Calculated properties

formula & symmetry & system & method & result \\
\hline
AlCo$_2$Mn & Fm$\bar{3}$m & - & BEEF-vdW & calculated band gap 0.0 eV \\
Y$_5$SiSe$_4$ & I4/m & V$_\text{Y}^{0}$ center (next to 5 Se and 1 Si), 30-atom supercell, elemental reference states & PET-OMAD-S (machine-learned potential) & formation energy 2.3 eV \\